DFT results

formula & space group & method & result \\
\hline
tetragonal Ta4Nb5Pd & P4/mmm & r²SCAN & reflectivity for light of wavelength 450 nm 49 %; reflectivity for light of wavelength 550 nm 61 %; reflectivity for light of wavelength 633 nm 66 %; reflectivity for light of wavelength 650 nm 66 % \\
tetragonal TbScSb & P4/nmm & r²SCAN+rVV10 & average Bader charge of Tb 1.14 e; average Bader charge of Sc 0.99 e; average Bader charge of Sb -2.13 e \\
Pt(NH3)2(OH)Cl·H2O & P21/c & r²SCAN+rVV10 & energy spacing of the two uppermost valence bands 0.00 eV \\
cubic TiFe4Ga & F-43m & r²SCAN & Fermi-level density of states 0.45 per eV per atom \\
KTl3U2Te6 & C2/m & r²SCAN+rVV10 & formation energy -0.79 eV atom⁻¹ \\
cubic TiRuAl2 & F-43m & r²SCAN & shear modulus 62.8 GPa; Young's modulus E 168 GPa; Poisson ratio 0.34; mass per unit volume 5.89 g/cm^3; bulk modulus −V(∂P/∂V) 174 GPa; universal anisotropy 4.9 \\
Nb2Rh4Zn3 & C2/m & r²SCAN & unscreened Drude ħω_p 3.71 eV; lowest bare plasma energy over all polarisations 2.65 eV; lowest-energy plasmon 13.97 eV; αs (opaque sample) 42 %; daylight transmittance of a 10 nm film 16 %; bandwidth of hyperbolic dispersion 0.00 eV \\
Sc4SnBiO & Cmcm & r²SCAN & Sc 3d partial density of states at the Fermi level per eV per Sc atom 0.89; Sn 5s partial density of states at the Fermi level per eV per Sn atom 0.003; Sn 5p partial density of states at the Fermi level per eV per Sn atom 0.10; Bi 6s partial density of states at the Fermi level per eV per Bi atom 0.004; Bi 6p partial density of states at the Fermi level per eV per Bi atom 0.065; O 2p partial density of states at the Fermi level per eV per O atom 0.033 \\